First-principles data

Compound; Space group; Functional; Enthalpy of mixing ΔH_mix from the P63mc end members BeO and BeS [meV/atom]
Be3SO2; Cmc21; vdW-DF3-opt2; 198.2